Calculated properties

crystal; space group; system; functional; remark; result
In₂O₃; Pbcn; vanadium-on-In substitution, in the growth that favours it most; r²SCAN with HSE06 band edges; further charges may be stable; formation energy with Fermi level in mid gap -1.84 eV
rock-salt MgS (110) surface; -; terminated by a half-occupied layer of MgS, with MgS beneath; r2SCAN; -; tensile surface stress averaged over directions 0.7 N/m
TiSiO₄; F4̄3m; Ti_{Si}; r²SCAN with HSE06 band edges; -; "unpaired electrons (charge 0) 0.00; unpaired electrons (charge -1) 1"
inverse Heusler Fe₂NiSi (110) surface; -; Fe₂NiSi-terminated, with Fe₂NiSi beneath; r2SCAN; -; tensile surface stress averaged over directions 3.2 N/m
rutile GeO₂; P4₂/mnm; nearest-neighbor N_{O}–Hᵢ pair; PBE0; -; transition level above valence band (+1/0) 0.78 eV
MgTe₂O₅; Pbcn; N_{O}, site 4c at 0 0.44 0.25; r²SCAN with HSE06 band edges; further charges may be stable; "unpaired electrons (charge 0) 1; unpaired electrons (charge -1) 0.00"
Tm₂Au₂In (100) surface; P4/mbm; terminated by a half-occupied layer of In, with Au beneath; r2SCAN; -; surface energy 1.3 J/m²
orthorhombic CsAgCl₂; -; Cs_{Ag}, in the growth that favours it most; r²SCAN+rVV10 with HSE06 band edges; -; formation energy with Fermi level in mid gap 1.45 eV